Calculated properties

r²SCAN run on S in the asymmetric 52.2° Σ75 (3 -4 0)/(2 -11 10) boundary of a bcc Mo bicrystal, energetically lowest configuration sampled, 2.69 solute atoms per square nanometre (remark: not checked against measurements) finished: segregation energy from its most stable site in bulk Mo (negative if bound) (mean per solute atom) = -2.98 eV